Simulation summary

compound & symmetry & theory & remark & hole mass (harmonic mean over directions) [m_e] \\
\hline
TaIrO4 & P21/c & PBE & doubtful: the gap is so narrow that the bands may be inverted & 1.125 \\